Simulation summary

With HSE, we obtain for BaSrF4 (P4/mmm) a calculated electronic band gap of 8.53 eV.

Calculations on C15 CeNi2 with GGA-PBE yield a net magnetization of 0.00 Bohr magnetons per atom.

Calculations on Ca3B2N4 (Immm) with r2SCANh yield a ΔHf of -1.26 eV atom⁻¹. When Ca3B2N4 (phase not stated) is measured, the formation enthalpy is -1.2231 eV/atom (298 K, oxide melt solution calorimetry).

Calculations on rhombohedral K2Sn2O3 with r²SCAN yield a ΔHf of -1.59 eV atom⁻¹.

With r2SCAN+rVV10, we obtain for cubic perovskite CsCaBr3 (Pm-3m) a density ρ of 3.79 g/cm^3, an energy above the convex hull of competing phases of -14 meV per atom and an E_coh per atom of 3.74 eV atom⁻¹. Experimentally, CsCaBr3 (Pm-3m) has a density of 3.72 g/cm³ (Eu2+-doped).

Calculations on Na2MoO3(SeO3) (P2_13) with r2SCAN+U yield a calculated smallest direct band-gap energy Eg,dir of 4.15 eV.

With GGA-PBE, we obtain for ScTiZn2 (Fm-3m) a maximum local moment m_max of 0.78 μ_B, a Js of 0.00 T, a Fermi-level spin polarization magnitude of 0.0 % and an energy gain of the FM state over the most stable alternative spin configuration of -10 meV per magnetic atom.

Calculations on TlAuTe (P6_3/mmc) with r2SCAN+rVV10 yield an Au d-band centre (occupied states only) of -4.45 eV.

Calculations on NiAs-type titanium(II) telluride (P6_3/mmc) (without spin polarization) with r²SCAN yield a bulk modulus K of 90 GPa.

Calculations on WFeB (Pnma) (without spin polarization) with r²SCAN yield a ΔHf of -0.19 eV atom⁻¹.

Calculations on K2Tl4(CO3)3 (Cm) (gap: HSE06, wavelength: 589, thickness: 500) with an independent-particle absorption spectrum (r2SCAN, shifted to HSE06's gap) yield a calculated offset of the absorption edge above Eg of 0.14 eV, a polarization anisotropy of the absorption onset of 0.12 eV, an absorption coefficient at 589 nm of 0.00 per μm, a photovoltaic efficiency limit for an absorber thickness of 500 nm of 0.0 %, an index of refraction at 589 nm of 1.91 and a Δn at 589 nm of 0.196.

Calculations on LaNi2H7 (Amm2) with GGA-PBEsol yield a density ρ of 5.83 g/cm^3 and a Fermi-level density of states of 0.11 per eV per atom.

Calculations on barium metaniobate (P6_3/mcm) with r²SCAN yield a ΔHf of -3.12 eV atom⁻¹.

With r2SCAN+rVV10, we obtain for Sn3WO6 (C2/c) a mean atomic volume of 16.2 Å³ per atom.

With HSE06, on the structure from r2SCAN+rVV10, of the electrons alone, we obtain for sodium lanthanum disulfide (R-3m) a HSE06 refractive index of 2.159 and a birefringence at the HSE06 level of 0.228.

With r2SCANh, we obtain for beta-bismuth orthoarsenate a calculated smallest direct band-gap energy Eg,dir of 4.53 eV and a density ρ of 7.67 g/cm^3. Experimentally, BiAsO4 (I41/a) has a density of 7.64 g/cm³ (tetrarooseveltite, scheelite type, from X-ray cell).

With r2SCAN+U, we obtain for LiAl2Cr3O8 (R3m) a net magnetization of 0.00 Bohr magnetons per atom.

With GGA-PBE, we obtain for cadmium(II) chromate (I4_1/amd) a ΔHf of -1.55 eV atom⁻¹.

Calculations on CsIrO2 (R-3m) with r2SCAN+rVV10 yield a ΔHf of -1.02 eV atom⁻¹.

Calculations on Ni(OH)F (Pmn2_1) with r2SCAN+U yield a maximum local moment m_max of 1.71 μ_B, a Js of 0.00 T and an energy gain of the FM state over the most stable alternative spin configuration of -18 meV per magnetic atom.

With BEEF-vdW, we obtain for LiBaBr3 (P2_1) a mean atomic volume of 33.0 Å³ per atom.

Calculations on KAgCdTe2 (I-4m2) with GGA-PBEsol yield a density ρ of 5.71 g/cm^3.

With r²SCAN, we obtain for ZrPtGa (Pnma) a calculated electronic band gap of 0.00 eV.

Calculations on Ta4VGe3B (Cmcm) with GGA-PBE yield a mean atomic volume of 15.1 Å³ per atom.

With r2SCAN+rVV10, we obtain for Na2Ba(CO3)2 (R-3) a net magnetization of 0.00 Bohr magnetons per atom.

Calculations on Lu2Zr3O9 (P1) with r²SCAN yield a density ρ of 7.47 g/cm^3, an energy above the convex hull of competing phases of 29 meV per atom and an E_coh per atom of 7.43 eV atom⁻¹.

Calculations on KOH·2H2O (P4mm) (temperature: 400) with PET-MAD, by classical dynamics at 300 K yield an αL(300 K) from MD with a universal MLIP of 88.2 10⁻⁶/K.

With r2SCAN+rVV10, we obtain for K2NiC2 (P-3m1) a mean atomic volume of 21.8 Å³ per atom.

Calculations on sodium cuprate(III) (C2/m) with GGA-PBE yield a calculated electronic band gap of 0.48 eV.

Calculations on Hf2AlC MAX phase (P63/mmc) with r²SCAN yield a ΔHf of -0.77 eV atom⁻¹.

With r²SCAN, we obtain for NaSr2Ni3 (P63/mmc) a net magnetization of 0.00 Bohr magnetons per atom.

With HSE, we obtain for CaBiF7 (Imma) a ΔHf of -2.60 eV atom⁻¹.